Calculated properties

C diffusion along the Σ3 (110) twist grain boundary in bcc Mo by RPBE (remark: the same calculation in r2SCAN missed its lab check) → activation energy including any defect formation (along [1-12]) 1.79 eV, activation energy including any defect formation (along [1-1-1]) 1.94 eV, activation energy in the easiest direction minus the bulk's 0.54 eV, activation energy in the easiest direction minus the bulk's, plus the segregation energy -0.62 eV
Sn migration along the hcp Ru (11-22)[1-100] symmetric tilt GB by RPBE (remark: the same calculation in r2SCAN missed its lab check) → activation energy including any defect formation (along [1-100]) 3.76 eV, activation energy including any defect formation (along [11-2-3]) 3.37 eV, activation energy in the easiest direction minus the bulk's -1.07 eV, activation energy in the easiest direction minus the bulk's, plus the segregation energy -1.60 eV
Ti diffusion along the coincidence interface of Mo(110) with Si-terminated 3C-SiC(111), matched at 6:5 surface cells, rotated by 19.5°, SiC strained by 2.3% and 0.2% by DFT-r2SCAN (remark: this method missed its lab check; an idealized interface; may depend on the cell's width) → activation energy including any defect formation (along [-111]) 2.98 eV, activation energy including any defect formation (along [1-12]) 2.98 eV, activation energy in the easiest direction minus the bulk's -1.58 eV, activation energy in the easiest direction minus the bulk's, plus the segregation energy -1.77 eV
volume diffusion of Bi in fcc Ir by DFT-r2SCAN (remark: this method missed its lab check) → activation energy including any defect formation 3.49 eV
W diffusion along the coincidence interface of Rh(111) with Al-terminated α-Al2O3(0001), matched at 3:1 surface cells, rotated by 30°, Al2O3 strained by -2.2% and -2.2% by RPBE (remark: the same calculation in r2SCAN missed its lab check; an idealized interface; the cell's two interfaces act on each other across the thin layer) → activation energy including any defect formation (along [-101]) 2.91 eV, activation energy including any defect formation (along [1-21]) 2.91 eV, activation energy in the easiest direction minus the bulk's -0.99 eV, activation energy in the easiest direction minus the bulk's, plus the segregation energy -1.31 eV
Pt diffusion along the coincidence interface of Cu(111) with bcc Ta(110), 14:10 interface supercell, azimuthal rotation 10.2°, misfit strain of 3.1% and -2.7% taken up by Ta by RPBE (remark: the same calculation in r2SCAN missed its lab check; an idealized interface; may depend on the cell's width) → activation energy including any defect formation (along [-101]) 1.55 eV, activation energy including any defect formation (along [1-21]) 1.55 eV, activation energy in the easiest direction minus the bulk's -0.50 eV, activation energy in the easiest direction minus the bulk's, plus the segregation energy -1.16 eV
Cl diffusion along the coherent interface of Ir(111) with Ru(0001), matched at 1:1 surface cells, rotated by 0°, Ru strained by 0.5% and 0.5% by RPBE (remark: the same calculation in r2SCAN missed its lab check; an idealized interface) → activation energy including any defect formation (along [-101]) 3.33 eV, activation energy including any defect formation (along [1-21]) 3.33 eV
Al diffusion along the Σ11 (113)[1-10] symmetric tilt grain boundary in fcc Rh by DFT-r2SCAN (remark: this method missed its lab check) → activation energy including any defect formation (along [1-10]) 2.36 eV, activation energy including any defect formation (along [33-2]) 3.10 eV, activation energy in the easiest direction minus the bulk's -1.11 eV, activation energy in the easiest direction minus the bulk's, plus the segregation energy -1.20 eV
N interface diffusion at the Rh(111) ∥ β-Si3N4(0001) CSL interface, 25:3 lattice match, 30° rotation, strains of 2% and 2% in Si3N4 by DFT-r2SCAN (remark: this method missed its lab check; an idealized interface) → activation energy including any defect formation (along [-101]) 1.52 eV, activation energy including any defect formation (along [1-21]) 1.52 eV, activation energy in the easiest direction minus the bulk's 0.28 eV, activation energy in the easiest direction minus the bulk's, plus the segregation energy -1.16 eV
Mg diffusion along the Σ17 (410)[001] symmetric tilt grain boundary in fcc Cu by DFT-r2SCAN (remark: this method missed its lab check; may depend on the cell's width) → activation energy including any defect formation (along [001]) 1.45 eV, activation energy in the easiest direction minus the bulk's -0.34 eV, activation energy in the easiest direction minus the bulk's, plus the segregation energy -1.33 eV
W diffusion along the coincidence interface of Ru(0001) with Ta-terminated WC-type TaN(0001), 16:13 lattice match, 13.9° rotation, strains of 2.2% and 2.2% in TaN by DFT-r2SCAN (remark: this method missed its lab check; an idealized interface; metastable, as the host can rebuild around the defect) → activation energy including any defect formation (along [2-1-10]) 4.20 eV, activation energy including any defect formation (along [01-10]) 4.20 eV, activation energy in the easiest direction minus the bulk's -1.07 eV, activation energy in the easiest direction minus the bulk's, plus the segregation energy -1.20 eV
Cu diffusion along the coincidence interface of Ru(0001) with N-terminated wurtzite AlN(000-1), matched at 4:3 surface cells, rotated by 30°, AlN strained by 0.5% and 0.5% by DFT-r2SCAN (remark: this method missed its lab check; an idealized interface) → activation energy including any defect formation (along [2-1-10]) 2.96 eV, activation energy including any defect formation (along [01-10]) 2.96 eV, activation energy in the easiest direction minus the bulk's -1.78 eV, activation energy in the easiest direction minus the bulk's, plus the segregation energy -2.42 eV
Al diffusion along the coincidence interface of Cu(111) with W(110), 10:8 interface supercell, azimuthal rotation 5.3°, misfit strain of -0.3% and -2.3% taken up by W by DFT-PBEsol (remark: the same calculation in r2SCAN missed its lab check; an idealized interface) → activation energy including any defect formation (along [-101]) 1.94 eV, activation energy including any defect formation (along [1-21]) 1.85 eV, activation energy in the easiest direction minus the bulk's -0.13 eV, activation energy in the easiest direction minus the bulk's, plus the segregation energy -0.26 eV
Zn diffusion along the Cu(111)/O-terminated α-quartz SiO2(0001) coincidence interface, 4:1 lattice match, 0° rotation, strains of 2.8% and 2.8% in SiO2 by DFT-PBEsol (remark: the same calculation in r2SCAN missed its lab check; an idealized interface; may depend on the cell's width) → activation energy including any defect formation (along [-101]) 1.18 eV, activation energy including any defect formation (along [1-21]) 1.18 eV, activation energy in the easiest direction minus the bulk's -0.83 eV, activation energy in the easiest direction minus the bulk's, plus the segregation energy -1.35 eV
Cu self-diffusion along the coincidence interface of Cu(111) with N-terminated TiN(111), matched at 4:3 surface cells, rotated by 30°, TiN strained by -2.4% and -2.4% by DFT-PBEsol (remark: the same calculation in r2SCAN missed its lab check; an idealized interface) → activation energy including any defect formation (along [-101]) 1.02 eV, activation energy including any defect formation (along [1-21]) 1.02 eV
Hf diffusion along the Rh(111)/O-terminated α-quartz SiO2(0001) coincidence interface, 13:4 lattice match, 13.9° rotation, strains of -1.5% and -1.5% in SiO2 by DFT-PBEsol (remark: the same calculation in r2SCAN missed its lab check; an idealized interface; metastable, as the host can rebuild around the defect) → activation energy including any defect formation (along [-101]) 2.33 eV, activation energy including any defect formation (along [1-21]) 2.33 eV, activation energy in the easiest direction minus the bulk's -1.54 eV, activation energy in the easiest direction minus the bulk's, plus the segregation energy -3.94 eV
H diffusion along the coherent interface of Rh(111) with Ru(0001), matched at 1:1 surface cells, rotated by 0°, Ru strained by -0.6% and -0.6% by DFT-r2SCAN (remark: this method missed its lab check; an idealized interface) → activation energy including any defect formation (along [-101]) 0.35 eV, activation energy including any defect formation (along [1-21]) 0.35 eV, activation energy in the easiest direction minus the bulk's -0.03 eV, activation energy in the easiest direction minus the bulk's, plus the segregation energy -0.07 eV
H diffusion along the coincidence interface of Rh(111) with two sheets of graphene, 13:16 coincidence cell, 13.9° rotation, graphene strained -1.6% and -1.6% by RPBE+D4 (remark: the same calculation in r2SCAN missed its lab check; an idealized interface; its electronic state is unsure; its dispersion energy is unsure) → activation energy including any defect formation (along [-101]) 0.22 eV, activation energy including any defect formation (along [1-21]) 0.22 eV, activation energy in the easiest direction minus the bulk's -0.28 eV, activation energy in the easiest direction minus the bulk's, plus the segregation energy -0.81 eV